Computed values

## trigonal MoN₂V (P3̄m1, no. 164), (101̄0) slab, 9.7 Å film
PW91 results
remark: doubtful: it includes the strain energy of another functional's geometry
surface energy per unit area: 2.0 J/m^2

## orthorhombic AlAsCoNi (Pmc2₁, no. 26), (010) slab, 11.4 Å film
AM05 results
remark: doubtful: it includes the strain energy of another functional's geometry
surface energy per unit area: 2.4 J/m^2